DFT results

[r2SCAN+rVV10//rev-vdW-DF2] reaction 3/2 MoSi2(s) + MoO2Cl2(g) → 1/2 Mo5Si3(s) + SiO2(s) + 1/2 SiCl4(g) (remark: this method missed its lab check, putting depositions too far uphill): electronic reaction energy = -4.87 eV, reaction free energy with each gas at 1 bar (200 °C) = -4.19 eV, reaction free energy with each gas at 1 bar (300 °C) = -4.06 eV, reaction free energy with each gas at 1 bar (400 °C) = -3.94 eV
[rev-vdW-DF2] reaction Rh(hfac)(CO)2(g) + 5/4 O2(g) → Rh(s) + CF3CHO(g) + 3/2 CF2O(g) + 1/2 CO2(g) + 3 CO(g), hfac: hexafluoroacetylacetonate (remark: this method missed its lab check, putting depositions too far uphill): electronic reaction energy = -1.97 eV, reaction free energy with each gas at 1 bar (200 °C) = -5.15 eV, reaction free energy with each gas at 1 bar (300 °C) = -5.76 eV, reaction free energy with each gas at 1 bar (400 °C) = -6.36 eV
[r2SCAN+rVV10//rev-vdW-DF2] reaction Co(CO)3(NO)(g) + 3 H2O(g) → Co(s) + 3 CO2(g) + 3 H2(g) + NO(g) (remark: this method missed its lab check, putting depositions too far uphill): electronic reaction energy = 1.38 eV, reaction free energy with each gas at 1 bar (200 °C) = -0.59 eV, reaction free energy with each gas at 1 bar (300 °C) = -0.89 eV, reaction free energy with each gas at 1 bar (400 °C) = -1.19 eV
[r2SCAN+rVV10//rev-vdW-DF2] reaction Ir(CH2CHCH2)(CO)3(g) → Ir(s) + 1/2 CH3CHCH2(g) + 1/2 CH2CCH2(g) + 3 CO(g) (remark: this method missed its lab check, putting depositions too far uphill): electronic reaction energy = 2.50 eV, reaction free energy with each gas at 1 bar (200 °C) = 0.22 eV, reaction free energy with each gas at 1 bar (300 °C) = -0.21 eV, reaction free energy with each gas at 1 bar (400 °C) = -0.63 eV
[rev-vdW-DF2] the reaction TiCpCl3(g) + 3 Al(CH3)3(g) → TiAl(s) + AlCp(g) + AlCl3(g) + 9/4 C2H4(g) + 9/2 CH4(g) (remark: this method missed its lab check, putting depositions too far uphill): electronic reaction energy = 1.02 eV, reaction free energy with each gas at 1 bar (200 °C) = -1.16 eV, reaction free energy with each gas at 1 bar (300 °C) = -1.60 eV, reaction free energy with each gas at 1 bar (400 °C) = -2.02 eV
[r2SCAN+rVV10//rev-vdW-DF2] reaction 2 Ir(acac)3(g) + 9 Al(N(CH3)2)3(g) → Ir2Al9(s) + 15 CH3NCH2(g) + 12 C2H4(g) + 12 HCN(g) + 12 CO(g) + 45/2 H2(g) + 6 CH4(g), acac: acetylacetonate (remark: this method missed its lab check, putting depositions too far uphill): electronic reaction energy = 67.63 eV, reaction free energy with each gas at 1 bar (200 °C) = 9.78 eV, reaction free energy with each gas at 1 bar (300 °C) = -0.41 eV, reaction free energy with each gas at 1 bar (400 °C) = -10.59 eV
[RPBE//rev-vdW-DF2] reaction 13/2 [Al(N(CH3)2)3]2(g) + 12 Ti(CH3)Cl3(g) → Ti3Al(s) + 12 Al(N(CH3)2)2(CH3)(g) + 9 TiCl4(g) + 15/2 HN(CH3)2(g) + 15/2 CH3NCH2(g) (remark: this method missed its lab check, putting depositions too far uphill): electronic reaction energy = 12.72 eV, reaction free energy with each gas at 1 bar (200 °C) = -3.51 eV, reaction free energy with each gas at 1 bar (300 °C) = -6.69 eV, reaction free energy with each gas at 1 bar (400 °C) = -9.84 eV
[optB88-vdW//rev-vdW-DF2] the reaction Ru(acac)2(CO)2(g) + 2 H2(g) → Ru(s) + 9/2 C2H4(g) + 3 CO2(g), acac: acetylacetonate (remark: this method missed its lab check, putting depositions too far uphill): electronic reaction energy = 2.25 eV, reaction free energy with each gas at 1 bar (200 °C) = -1.23 eV, reaction free energy with each gas at 1 bar (300 °C) = -1.94 eV, reaction free energy with each gas at 1 bar (400 °C) = -2.64 eV
[rev-vdW-DF2] heterogeneous reaction Ni(CO)4(gas) + Si2H6(gas) → NiSi2(solid) + 4 CO(gas) + 3 H2(gas) (remark: this method missed its lab check, putting depositions too far uphill): electronic reaction energy = 1.30 eV, reaction free energy with each gas at 1 bar (200 °C) = -1.85 eV, reaction free energy with each gas at 1 bar (300 °C) = -2.44 eV, reaction free energy with each gas at 1 bar (400 °C) = -3.03 eV
[rev-vdW-DF2] reaction 6 Al(CH3)3(g) + 1/2 [ScCl3]2(g) → Al3Sc(s) + 3 AlCl(g) + 18 CH3(g) (remark: this method missed its lab check, putting depositions too far uphill): electronic reaction energy = 36.79 eV, reaction free energy with each gas at 1 bar (200 °C) = 25.99 eV, reaction free energy with each gas at 1 bar (300 °C) = 24.08 eV, reaction free energy with each gas at 1 bar (400 °C) = 22.19 eV
[r2SCAN+rVV10//rev-vdW-DF2] the reaction Al(CH3CH(CH2)CH3)3(g) + RhH(PF3)4(g) → RhAl(s) + 3 CH3C(CH2)CH3(g) + 4 PF3(g) + 2 H2(g) (remark: this method missed its lab check, putting depositions too far uphill): electronic reaction energy = 2.81 eV, reaction free energy with each gas at 1 bar (200 °C) = -2.85 eV, reaction free energy with each gas at 1 bar (300 °C) = -3.88 eV, reaction free energy with each gas at 1 bar (400 °C) = -4.91 eV
[rev-vdW-DF2] the reaction 3 RhCp(CO)2(g) + 8 SiH3Cl(g) → Rh3Si4(s) + 3 CpH(g) + 4 SiCl2(g) + 6 CO(g) + 21/2 H2(g) (remark: this method missed its lab check, putting depositions too far uphill): electronic reaction energy = 3.65 eV, reaction free energy with each gas at 1 bar (200 °C) = -4.49 eV, reaction free energy with each gas at 1 bar (300 °C) = -6.03 eV, reaction free energy with each gas at 1 bar (400 °C) = -7.57 eV
[optB88-vdW//rev-vdW-DF2] reaction Ti(C6H6)2(g) + 3 AlH3(N(CH3)3)(g) → Al3Ti(s) + C6H6(g) + 3 N(CH3)3(g) + 9/4 C2H4(g) + 3/2 CH4(g) (remark: this method missed its lab check, putting depositions too far uphill): electronic reaction energy = -1.96 eV, reaction free energy with each gas at 1 bar (200 °C) = -4.01 eV, reaction free energy with each gas at 1 bar (300 °C) = -4.54 eV, reaction free energy with each gas at 1 bar (400 °C) = -5.05 eV
[rev-vdW-DF2] the reaction 3 IrCp(CO)2(g) + 5 SiH4(g) → Ir3Si5(s) + 3 CpH(g) + 6 CO(g) + 17/2 H2(g) (remark: this method missed its lab check, putting depositions too far uphill): electronic reaction energy = -2.30 eV, reaction free energy with each gas at 1 bar (200 °C) = -8.17 eV, reaction free energy with each gas at 1 bar (300 °C) = -9.30 eV, reaction free energy with each gas at 1 bar (400 °C) = -10.44 eV
[RPBE//rev-vdW-DF2] reaction Mo((CH3)3CN)2(N(CH3)2)2(g) + 4 O3(g) → Mo(s) + 12 CO(g) + 15 H2(g) + 2 N2(g) (remark: this method missed its lab check, putting depositions too far uphill): electronic reaction energy = -11.40 eV, reaction free energy with each gas at 1 bar (200 °C) = -30.79 eV, reaction free energy with each gas at 1 bar (300 °C) = -34.08 eV, reaction free energy with each gas at 1 bar (400 °C) = -37.39 eV
[optB88-vdW//rev-vdW-DF2] the reaction WF6(g) + 7/6 Si3H8(g) → WSi2(s) + 3/2 SiF4(g) + 14/3 H2(g) (remark: this method missed its lab check, putting depositions too far uphill): electronic reaction energy = -5.96 eV, reaction free energy with each gas at 1 bar (200 °C) = -7.91 eV, reaction free energy with each gas at 1 bar (300 °C) = -8.27 eV, reaction free energy with each gas at 1 bar (400 °C) = -8.65 eV